Simulation summary

Within DFT-HSE06, interstitial Na in HfO2 in Pca21 (remark: the carriers may be the host's own; a lower state may be missing; a further charge may be stable; this method missed its lab check) is found to have an only stable charge state of 1 e. a 4-layer stack of H-MoTe2 in AbA BcB CaC AcA stacking (sites lettered from the bottom, anions in capitals) was studied in rev-vdW-DF2 with spin-orbit coupling (remark: not checked against measurements), where its contribution of layer 1 from the bottom to the conduction band minimum equals 28 %, its contribution of layer 2 from the bottom to the conduction band minimum equals 38 %, its contribution of layer 3 from the bottom to the conduction band minimum equals 24 % and its contribution of layer 4 from the bottom to the conduction band minimum equals 9 %.